YSc2In2N5 (#44), (0 1 0) slab, 6.9 Å thick film by LDA -> IP 4.22 eV
Fe3Co (#65), (0 1 0) slab, 7.9 Å thick film by PBEsol -> specific surface energy 2.73 J/m²
Cd2SSe (#156) by PET-OMat-S (machine-learned potential) -> average volume per atom 28.0 Å³/atom
FeSb2 (iron diantimonide) (#58), (0 1 0) slab, 16.1 Å thick film by PBEsol (remark: doubtful) -> ⟨dNN⟩ 2.502 Å, slab thickness d between the centres of the outermost atoms 14.82 Å, minimum interatomic distance 2.426 Å
SnC (tin carbide) (#186), (10-10) slab, hydrogen-terminated film, 6.2 Å thick by HSEsol -> calculated smallest valence-to-conduction band gap at the same k-point 3.097 eV
rutile MgF2 (P42/mnm), H substituting for F, 1 in 16 by PBE+D3(BJ) -> calculated largest energy gap near the Fermi level 6.081 eV, calculated electronic gap between occupied and empty levels 6.081 eV [expt.: undoped MgF2 (P42/mnm): band gap 12.0 eV]
NbOBrI (#5), two-dimensional crystal, 1 monolayer by HSE06 -> calculated smallest valence-to-conduction band gap at the same k-point 1.891 eV
GaAlNP (#160), germanium dopant on an aluminum site (GeAl), 1/7 substitution by PBE -> cell length a 3.522 Å, unit-cell parameter c 17.87 Å, doped-site bond distance d_avg, averaged over the 3 nearest neighbours 2.496 Å, change in cell volume per atom 2.164 %